Simulation summary

r²SCAN+rVV10 run on PaPoO (space group P4/nmm, tetragonal) finished: ΔEf = -2.3 eV/atom